α-quartz SiO2, phosphorus dopant on an oxygen site, q = 0, point group C1 / RPBE at r2SCAN's lattice / mean distance from P to 2 Si neighbours (for the defect's P): 2.166 Å